{"compound": "sinoite (N2OSi2)", "system": "complex formed by a nitrogen vacancy and a boron substitutional on silicon (V(N)–B(Si)), charge 0, atom: B with 1 O at 1.38 Å and 2 N at 1.46 to 1.49 Å, part of the defect", "method": "r2SCAN ΔSCF", "remark": "such values missed their lab check, which had only other elements", "B 1s binding energy minus that of boron substituting for silicon in charge state -1 [eV]": 1.08, "initial-state B 1s binding-energy shift with respect to the B_Si defect with charge -1 [eV]": 1.00, "core-hole screening contribution to the B 1s binding-energy shift with respect to substitutional B_Si with charge -1 [eV]": 0.08}